Calculated properties

formula & space group & functional & remark & formation energy per atom [eV/atom] \\
\hline
Li$_8$Si & I4/mmm, No. 139 & PBEsol & - & -0.09 \\
Cr3Ge & Pm-3n & HSE06 & doubtful: it includes the strain energy of another functional's geometry & 0.72 \\
NiAuPd3Ga & P-6m2 & LAK & doubtful: it includes the strain energy of another functional's geometry & -0.10 \\
BiSnAu$_2$ & Cm, No. 8 & PET-MAD-S 1.6 (machine-learned potential) & - & -0.06 \\
SrPtCuGa2 & P4/nmm & r2SCAN & - & -0.65 \\
AgAsSe & P2$_1$/m, No. 11 & PBEsol & - & -0.02 \\
Sn$_3$Ge$_{12}$Si & P3m1, No. 156 & MACE-MPA-0 (machine-learned potential) & - & 0.05 \\
ZnAg$_2$GeSe$_3$Te & Ama2, No. 40 & WC & doubtful: it includes the strain energy of another functional's geometry & -0.12 \\
TaHgAgLiTe$_4$ & P222, No. 16 & PBEsol & - & -0.21 \\
GeSiC$_2$ & R3m, No. 160 & rev-vdW-DF2 & - & 0.59 \\
ZnIr$_4$Sc$_3$ & R-3m, No. 166 & AM05 & doubtful: it includes the strain energy of another functional's geometry & -0.77 \\
CrMg$_2$AsO$_6$ & Cmcm, No. 63 & PBE+U & - & -2.28 \\
Be$_7$HgS$_6$Se$_2$ & P3m1, No. 156 & PBEsol & - & -0.86 \\
In$_2$Au$_3$ & Fddd, No. 70 & PET-MAD-S 1.6 (machine-learned potential) & - & -0.13 \\
Rb2IrBr5 & P4/mmm & MACE-MPA-0 (machine-learned potential) & - & -1.14 \\
SnAlMo$_4$ & I422, No. 97 & r2SCAN & - & 0.30 \\